First-principles data

crystal & symmetry & case & method & remark & result \\
\hline
wurtzite AlN & P63mc & B on Al's site next to Mg on Al's site & DFT-r2SCAN & - & transition level above valence band (+1/0) -0.15 eV; transition level above valence band (0/-1) 0.87 eV \\
cubic trizirconium tetranitride & - & point defect H$_{\mathrm{i}}$ & r2SCAN with HSE06 band edges & - & transition level above valence band (+1/0) 1.56 eV; transition level below conduction band (+1/0) 0.00 eV \\
RbAgSe$_4$ & P2$_1$2$_1$2$_1$ & point defect Br$_{\mathrm{Se}}$, site 4a at 0.19 0.86 0.1 & r2SCAN+rVV10 with HSE06 band edges & - & transition level above valence band (+1/0) 0.69 eV; transition level below conduction band (+1/0) 1.26 eV; transition level above valence band (0/-1) 0.97 eV; transition level below conduction band (0/-1) 0.97 eV \\
Cu$_2$HgGeSe$_2$S$_2$ & C2 & point defect La$_{\mathrm{Hg}}$ & r2SCAN with HSE06 band edges & - & transition level above valence band (+1/0) 0.75 eV; transition level below conduction band (+1/0) 0.01 eV \\
Ca$_2$TiO$_4$ & Pnma & point defect Cl$_{\mathrm{O}}$, site 8d at 0.16 0.54 0.28 & DFT-HSE06 & - & transition level above valence band (+1/0) 4.22 eV; transition level below conduction band (+1/0) 1.61 eV; transition level above valence band (0/-1) 5.64 eV; transition level below conduction band (0/-1) 0.19 eV \\
chalcopyrite copper gallium selenide & - & point defect F$_{\mathrm{Se}}$ & DFT-HSE06 & further charges may be stable & transition level above valence band (+1/-1) 1.20 eV; transition level below conduction band (+1/-1) 0.22 eV \\
Sr$_6$TiO$_8$ & Fm-3m & point defect F$_{\mathrm{O}}$, site 24e at 0.2 0 0 & r2SCAN with HSE06 band edges & further charges may be stable; Its formation energy is below zero at every Fermi level, so either the crystal takes up this defect in bulk, or a competing phase that would limit it isn't listed & transition level above valence band (+1/0) 3.70 eV; transition level below conduction band (+1/0) 1.04 eV \\
YF3 & P63/m & Ca on Y's site & DFT-HSE06 & further charges may be stable & transition level above valence band (0/-1) 1.22 eV; transition level below conduction band (0/-1) 9.21 eV \\